First-principles data

Pnma NiGe(101) on I4/mmm Ca4P2O(101) / r²SCAN+rVV10 (remark: this method failed a lab check: work of separation) / work of separation 1.61 J/m²
tetragonal TiAlN2 (110) [rock salt (100)]/cubic CdS (110) stack, coincidence cell 2 / r²SCAN+rVV10 (remark: this method failed a lab check: work of separation) / work of separation 0.764 J/m²
bcc Nb (110)/rhombohedral MgPdF6 (01-12) stack / r²SCAN+rVV10 (remark: this method failed a lab check: work of separation) / work of separation 6.07 J/m²
fcc Al (100)/tetragonal GeO2 (100) stack / r²SCAN+rVV10 (remark: this method failed a lab check: work of separation) / work of separation 3.13 J/m²